Calculated properties

* TaTi3V4Si4 (I4mm): DFT-PBEsol DOS near EF (about ±0.4 eV) 0.536 states/eV per atom
* α-molybdenum diboride (P6/mmm), palladium on the molybdenum site, doped with 12.5% palladium: DFT-r2SCAN DOS near EF (about ±0.4 eV) 0.400 states/eV per atom
* W6Se3S (Amm2): DFT-HSE06 (remark: doubtful: it includes the strain energy of another functional's geometry) mixing energy relative to W3S2 and W3Se2 in the I4/mmm structure 44.59 meV/atom
* ordered Mg2PdGa0.5Al0.5(11-20) slab (P-6m2), d_slab = 10.9 Å: DFT-HSE06 calculated band gap 0.00 eV
* pyrite-type SnO2 (Pa-3), Ir substituting for Sn, 1 in 8: mBJ total spin moment per cell 1 μ_B, largest local magnetic moment (spin contribution) 0.743 μ_B
* NaCr3O8 (C2/m), P substituting for O (site 3 of 3), 1 in 24: r2SCAN+rVV10 energy of substitution 5.27 eV
* ordered In0.5Al0.5P0.75As0.25 (Fmm2), neutral native indium interstitial, vs. pure elements, 32 atoms/cell: MS1 (remark: doubtful: it includes the strain energy of another functional's geometry) E_form 4.68 eV
* In2GeTe6(010) slab (C2/c), d_slab = 13.4 Å: DFT-HSE06 (remark: doubtful: it includes the strain energy of another functional's geometry) surface formation energy 0.27 J m⁻²
* Al5AsSe4 (Immm): DFT-PBEsol DOS near EF (about ±0.4 eV) 0.331 states/eV per atom, arithmetic mean of the Voigt and Reuss shear moduli 35.16 GPa, VRH-averaged elastic modulus E 91.34 GPa, Poisson's ratio (Voigt–Reuss–Hill average) 0.299, vL (polycrystal) 5.197 km s⁻¹, aggregate shear-wave velocity VS 2.783 km s⁻¹
* In2Te, film, in (100) orientation,, slab thickness of about 9 Å: DFT-PBEsol lattice constant a 6.277 angstrom, length of lattice vector b 12.95 angstrom, mean distance to the closest neighbouring atom 2.977 angstrom, height difference Δz between the highest and lowest atoms 6.737 angstrom
* In3Al2N3P2(010) slab (Cm), d_slab = 3.6 Å: optB88-vdW electron affinity (EA) 3.65 eV
* LiAlH4 (I41/a), (001) surface, 5.2 Å film: DFT-HSE06 electron affinity (EA) 1.75 eV
* HfRuFeGa (F-43m): DFT-r2SCAN heat of formation -0.33 eV/atom
* Y5Sc3As8 (R-3m), neutral Y vacancy (site 1 of 3), 32-atom cell, from the pure elements: MS1 (remark: doubtful: it includes the strain energy of another functional's geometry) E_form 6.47 eV
* ScAsTe (P4/nmm): DFT-PBEsol volume per atom 21.3 Å3/atom
* In2Al4PAs5 (Cm), Si substituting for As (site 3 of 5), 1 in 15: DFT-HSE06 calculated largest energy gap near the Fermi level 1.430 eV, calculated energy gap between occupied and unoccupied states 0.000 eV